YAgHgCd (space group F-43m); r2SCAN; 450 nm reflectance 48 %; 550 nm reflectance 53 %; 633 nm reflectance 73 %; 650 nm reflectance 75 %
La$_{2}$FeAuC (space group P4/mmm); r2SCAN; 450 nm reflectance 48 %; 550 nm reflectance 49 %; 633 nm reflectance 51 %; 650 nm reflectance 52 %
NdIr4B4 (space group P42/n); r2SCAN; 450 nm reflectance 45 %; 550 nm reflectance 48 %; 633 nm reflectance 48 %; 650 nm reflectance 48 %
Ba$_{3}$Ni$_{2}$Zn$_{4}$ (space group C2/m); r2SCAN; 450 nm reflectance 55 %; 550 nm reflectance 57 %; 633 nm reflectance 60 %; 650 nm reflectance 60 %
Ni$_{3}$RhZn$_{4}$ (space group Pmmm); r2SCAN; 450 nm reflectance 49 %; 550 nm reflectance 60 %; 633 nm reflectance 61 %; 650 nm reflectance 62 %
MgRh$_{2}$Sn (space group P4/mmm); r2SCAN; 450 nm reflectance 50 %; 550 nm reflectance 50 %; 633 nm reflectance 51 %; 650 nm reflectance 51 %
Zr$_{4}$BiAs$_{2}$P (space group P-6m2); r2SCAN; 450 nm reflectance 45 %; 550 nm reflectance 51 %; 633 nm reflectance 55 %; 650 nm reflectance 56 %
Dy$_{9}$Sb$_{5}$O$_{5}$ (space group P4/n); r2SCAN; 450 nm reflectance 37 %; 550 nm reflectance 34 %; 633 nm reflectance 31 %; 650 nm reflectance 30 %
Nb$_{2}$Ru$_{5}$Si (space group Pbam); r2SCAN; 450 nm reflectance 61 %; 550 nm reflectance 57 %; 633 nm reflectance 54 %; 650 nm reflectance 54 %
LaAl$_{2}$ (space group P6$_{3}$/mmc); r2SCAN; 450 nm reflectance 62 %; 550 nm reflectance 63 %; 633 nm reflectance 63 %; 650 nm reflectance 63 %
HfRh$_{2}$Ir (space group P4/mmm); r2SCAN; 450 nm reflectance 51 %; 550 nm reflectance 51 %; 633 nm reflectance 63 %; 650 nm reflectance 62 %
Ti6Si2P (space group P-62m); r2SCAN; 450 nm reflectance 47 %; 550 nm reflectance 47 %; 633 nm reflectance 59 %; 650 nm reflectance 60 %
SrSc(BO$_{3}$)$_{2}$ (space group R-3); r2SCAN; 450 nm reflectance 5 %; 550 nm reflectance 2 %; 633 nm reflectance 5 %; 650 nm reflectance 5 %
Sr$_{3}$In$_{4}$Ge$_{4}$ (space group Immm); r2SCAN; 450 nm reflectance 58 %; 550 nm reflectance 59 %; 633 nm reflectance 59 %; 650 nm reflectance 59 %
Ba$_{2}$MgIn$_{7}$ (space group P-4m2); r2SCAN; 450 nm reflectance 62 %; 550 nm reflectance 58 %; 633 nm reflectance 59 %; 650 nm reflectance 60 %
La$_{6}$RuIr$_{2}$Au (space group R3); r2SCAN; 450 nm reflectance 49 %; 550 nm reflectance 49 %; 633 nm reflectance 48 %; 650 nm reflectance 48 %
SrMgIn$_{3}$ (space group I-4m2); r2SCAN; 450 nm reflectance 58 %; 550 nm reflectance 58 %; 633 nm reflectance 60 %; 650 nm reflectance 59 %
Mn$_{2}$GaAl (space group P4/mmm); r2SCAN; 450 nm reflectance 45 %; 550 nm reflectance 46 %; 633 nm reflectance 50 %; 650 nm reflectance 51 %
Sc$_{6}$GaAs$_{2}$S$_{3}$ (space group C2/m); r2SCAN; 450 nm reflectance 33 %; 550 nm reflectance 38 %; 633 nm reflectance 40 %; 650 nm reflectance 39 %
MgAu$_{3}$ (space group Cmcm); r2SCAN; 450 nm reflectance 59 %; 550 nm reflectance 79 %; 633 nm reflectance 85 %; 650 nm reflectance 85 %
Ca2Ni2Zn3 (space group C2/m); r2SCAN; 450 nm reflectance 49 %; 550 nm reflectance 53 %; 633 nm reflectance 58 %; 650 nm reflectance 59 %
ScMgZn$_{4}$ (space group F-43m); r2SCAN; 450 nm reflectance 57 %; 550 nm reflectance 66 %; 633 nm reflectance 75 %; 650 nm reflectance 75 %
Ca$_{3}$Zn$_{2}$Bi$_{4}$ (space group C2/m); r²SCAN+rVV10; 450 nm reflectance 50 %; 550 nm reflectance 48 %; 633 nm reflectance 45 %; 650 nm reflectance 43 %
Sc$_{3}$MoRu$_{4}$ (space group R-3m); r2SCAN; 450 nm reflectance 57 %; 550 nm reflectance 59 %; 633 nm reflectance 60 %; 650 nm reflectance 60 %
CaLa$_{2}$YCo (space group P4/mmm); r2SCAN; 450 nm reflectance 56 %; 550 nm reflectance 54 %; 633 nm reflectance 53 %; 650 nm reflectance 54 %
LaCu$_{2}$Ga$_{2}$ (space group P4/nmm); r2SCAN; 450 nm reflectance 48 %; 550 nm reflectance 53 %; 633 nm reflectance 59 %; 650 nm reflectance 62 %
U$_{2}$SbN$_{2}$ (space group I4/mmm); r2SCAN; 450 nm reflectance 43 %; 550 nm reflectance 44 %; 633 nm reflectance 42 %; 650 nm reflectance 42 %
Pd$_{4}$In$_{3}$Ga (space group P4/mmm); r2SCAN; 450 nm reflectance 43 %; 550 nm reflectance 47 %; 633 nm reflectance 53 %; 650 nm reflectance 57 %
V$_{2}$Mo$_{5}$ (space group C2/m); r2SCAN; 450 nm reflectance 58 %; 550 nm reflectance 59 %; 633 nm reflectance 59 %; 650 nm reflectance 60 %
Sc3Co2Si4 (space group C2/m); r2SCAN; 450 nm reflectance 44 %; 550 nm reflectance 49 %; 633 nm reflectance 49 %; 650 nm reflectance 49 %
PdPtGe$_{2}$ (space group P-3m1); r2SCAN; 450 nm reflectance 59 %; 550 nm reflectance 63 %; 633 nm reflectance 59 %; 650 nm reflectance 59 %
ZrAu$_{2}$Zn (space group Pmmn); r2SCAN; 450 nm reflectance 44 %; 550 nm reflectance 48 %; 633 nm reflectance 53 %; 650 nm reflectance 54 %